Relaxed structures from a DFT study of Ru at the Σ5 (001) twist grain boundary in bcc Mo

They can include metastable forms and reference structures, such as a clean host or a free molecule. Learned potentials proposed many of the starting structures, and made any amorphous part.

A bicrystal and its third vector (Mo163Ru), relaxed in r2SCAN:
164
Lattice="9.9636 0 0.0055 0 9.9636 0 -1.9699 1.9842 26.1722" pbc="T T T"
Mo 8.542 0.077 0.003
Mo 2.546 2.245 0.389
Mo 6.415 4.728 0.39
Mo 7.528 7.226 0.389
Mo 1.435 9.709 0.389
Mo 3.637 0.347 1.727
Mo 0.346 1.643 1.726
Mo 8.62 5.328 1.724
Mo 5.327 6.626 1.731
Mo 7.366 2.423 1.924
Mo 4.481 3.486 1.946
Mo 1.598 4.548 1.916
Mo 2.386 7.406 1.919
Mo 9.462 8.468 1.946
Mo 6.58 9.53 1.922
Mo 8.488 0.494 3.415
Mo 5.456 1.495 3.41
Mo 2.485 2.452 3.4
Mo 9.465 3.484 3.406
Mo 6.479 4.517 3.396
Mo 3.506 5.474 3.411
Mo 0.476 6.478 3.403
Mo 7.466 7.434 3.396
Mo 4.481 8.466 3.408
Mo 1.498 9.5 3.396
Mo 3.486 0.489 4.949
Mo 0.495 1.503 4.94
Mo 8.469 5.469 4.944
Mo 5.476 6.485 4.944
Mo 7.469 2.488 4.986
Mo 4.483 3.484 5.003
Mo 1.498 4.48 4.988
Mo 2.488 7.47 4.981
Mo 9.467 8.467 5.001
Mo 6.479 9.463 4.994
Mo 5.477 1.492 6.549
Mo 9.467 3.487 6.543
Mo 6.473 4.486 6.536
Mo 0.495 6.475 6.541
Mo 7.471 7.474 6.545
Mo 4.484 8.467 6.545
Mo 1.492 9.468 6.538
Mo 2.49 2.489 6.554
Mo 3.489 5.475 6.553
Mo 8.471 10.458 6.555
Mo 0.498 1.492 8.107
Mo 7.478 2.491 8.108
Mo 1.493 4.489 8.147
Mo 8.463 5.482 8.099
Mo 5.477 6.475 8.099
Mo 2.495 7.472 8.11
Mo -0.495 8.458 8.148
Mo 3.483 10.462 8.112
Mo 4.488 3.474 8.162
Mo 6.476 9.471 8.153
Mo 5.476 1.497 9.683
Mo 2.497 2.536 9.711
Mo -0.47 3.486 9.677
Mo 6.464 4.489 9.671
Mo 3.48 5.436 9.7
Mo 0.496 6.486 9.672
Mo 7.476 7.511 9.69
Mo 4.507 8.455 9.685
Mo 1.474 9.476 9.68
Mo 8.458 10.427 9.69
Mo 0.51 1.492 11.177
Mo 7.581 2.556 11.169
Mo 8.374 5.424 11.165
Mo 5.469 6.448 11.166
Mo 2.598 7.528 11.172
Mo 3.37 10.396 11.195
Mo 4.65 3.298 11.39
Mo 1.345 4.631 11.364
Mo -0.345 8.325 11.36
Mo 6.324 9.612 11.372
Ru 2.408 2.698 12.66
Mo 3.529 5.19 12.7
Mo 7.417 7.71 12.696
Mo 8.533 10.229 12.694
Mo -0.451 3.147 13.015
Mo 6.455 4.854 13.041
Mo 4.557 8.057 13.075
Mo 1.466 9.841 13.055
Mo 6.754 2.042 13.495
Mo -0.722 5.93 13.483
Mo 1.762 7.006 13.481
Mo 4.266 10.898 13.474
Mo 4.855 3.153 14.81
Mo 1.192 4.771 14.768
Mo -0.136 8.148 14.787
Mo 6.149 9.797 14.804
Mo 1.986 1.908 14.962
Mo 8.001 3.987 15.035
Mo 4.078 6.078 14.988
Mo 6.933 6.869 15.009
Mo 3.019 8.969 15.026
Mo -0.893 11.063 15.007
Mo 6.972 1.984 16.477
Mo 0.042 2.998 16.475
Mo 3.027 3.984 16.498
Mo 6.01 4.959 16.496
Mo -0.923 5.981 16.465
Mo 1.984 6.961 16.458
Mo 5.004 7.986 16.49
Mo 8 8.967 16.493
Mo 1.033 9.946 16.487
Mo 4.045 10.968 16.476
Mo 5.003 2.989 18.021
Mo 1.035 4.976 18.008
Mo 0.02 7.972 18.006
Mo 6.015 9.959 18.02
Mo 2.026 1.983 18.066
Mo 8.004 3.979 18.08
Mo 4.017 5.978 18.062
Mo 7.007 6.966 18.071
Mo 3.018 8.961 18.076
Mo -0.963 10.959 18.063
Mo 7.004 1.991 19.617
Mo 0.033 2.985 19.619
Mo 3.021 3.978 19.626
Mo 6.014 4.974 19.634
Mo -0.964 5.974 19.617
Mo 2.02 6.972 19.607
Mo 5.012 7.969 19.628
Mo 8.001 8.96 19.622
Mo 1.03 9.954 19.632
Mo 4.017 10.955 19.627
Mo 2.016 1.988 21.228
Mo 5.013 2.986 21.173
Mo 8.013 3.977 21.231
Mo 1.025 4.981 21.172
Mo 4.015 5.97 21.187
Mo 6.999 6.97 21.228
Mo 0.032 7.968 21.164
Mo 3.031 8.959 21.23
Mo 6.007 9.963 21.179
Mo -0.966 10.952 21.18
Mo 2.02 6.989 22.748
Mo 7.002 2.008 22.757
Mo 0.031 2.984 22.764
Mo 3.023 3.959 22.762
Mo 6.045 4.981 22.775
Mo -1.002 5.968 22.767
Mo 5.011 7.966 22.764
Mo 8.005 8.94 22.76
Mo 1.063 9.962 22.774
Mo 3.978 10.95 22.775
Mo 5.013 2.981 24.229
Mo 1.095 5.081 24.245
Mo 3.951 5.867 24.25
Mo 0.03 7.964 24.221
Mo 6.076 10.061 24.25
Mo -1.032 10.849 24.244
Mo 1.873 2.138 24.448
Mo -1.809 3.829 24.437
Mo 6.854 7.12 24.448
Mo 3.172 8.81 24.442
Mo 6.254 4.915 25.782
Mo -1.212 6.03 25.777
Mo 1.272 9.895 25.781
Mo 3.77 11.01 25.783
Mo 3.424 3.901 26.169
Mo 1.592 7.041 26.164
Mo -1.56 8.885 26.162

A bicrystal and its third vector (Mo81Ru), relaxed in r2SCAN:
82
Lattice="4.9818 -4.9818 0.0043 4.9818 4.9818 0.0055 -1.9585 1.9875 26.1463" pbc="T T T"
Mo 1.437 -0.252 0.389
Mo 2.549 2.248 0.391
Mo 5.331 -3.338 1.734
Mo 3.636 0.352 1.731
Mo 6.585 -0.431 1.924
Mo 7.369 2.427 1.929
Mo 4.485 3.49 1.95
Mo 4.484 -1.494 3.407
Mo 1.5 -0.461 3.397
Mo 8.491 0.497 3.417
Mo 5.458 1.498 3.409
Mo 2.486 2.457 3.399
Mo 5.48 -3.475 4.948
Mo 6.482 -0.498 4.995
Mo 3.489 0.49 4.951
Mo 7.471 2.491 4.988
Mo 4.487 3.487 5.006
Mo 4.488 -1.493 6.545
Mo 1.494 -0.493 6.535
Mo 5.479 1.496 6.546
Mo 8.473 0.498 6.557
Mo 2.492 2.495 6.552
Mo 2.501 -2.488 8.109
Mo 3.486 0.503 8.11
Mo 0.5 1.494 8.109
Mo 6.48 -0.491 8.154
Mo 4.49 3.476 8.163
Mo 4.516 -1.501 9.685
Mo 1.484 -0.482 9.671
Mo 8.458 0.458 9.696
Mo 5.478 1.508 9.676
Mo 2.498 2.54 9.703
Mo 2.603 -2.43 11.167
Mo 3.378 0.448 11.185
Mo 0.497 1.467 11.189
Mo 6.326 -0.358 11.368
Mo 4.656 3.315 11.391
Ru 2.42 2.694 12.644
Mo 3.529 5.205 12.69
Mo 4.54 -1.842 13.012
Mo 1.496 -0.145 13.019
Mo 4.286 0.941 13.479
Mo 6.762 2.024 13.487
Mo 6.183 -0.205 14.765
Mo 4.864 3.182 14.772
Mo 3.037 -0.99 15.017
Mo -0.877 1.104 14.976
Mo 2.006 1.916 14.951
Mo 6.99 1.984 16.446
Mo 5.041 -1.981 16.463
Mo 1.052 -0.011 16.47
Mo 4.069 1.01 16.453
Mo 3.045 3.993 16.483
Mo 6.037 0.001 17.994
Mo -0.941 1.003 18.042
Mo 2.049 1.988 18.047
Mo 5.024 2.996 17.992
Mo 3.041 -0.995 18.058
Mo 1.053 -0.002 19.61
Mo 4.04 0.998 19.603
Mo 7.025 1.996 19.591
Mo 0.054 2.993 19.6
Mo 3.043 3.984 19.604
Mo 5.038 2.992 21.148
Mo 3.056 -0.997 21.209
Mo 6.031 0.006 21.156
Mo -0.943 0.995 21.159
Mo 2.04 1.995 21.205
Mo 7.027 2.016 22.732
Mo 0.055 2.992 22.742
Mo 3.046 3.965 22.738
Mo 1.087 0.007 22.752
Mo 4.003 0.993 22.752
Mo 6.102 0.109 24.228
Mo 5.038 2.99 24.204
Mo 3.975 5.873 24.227
Mo 3.196 -1.144 24.419
Mo 1.899 2.143 24.424
Mo 1.297 -0.06 25.761
Mo 3.795 1.055 25.759
Mo 6.587 2.067 26.15
Mo 3.435 3.906 26.145
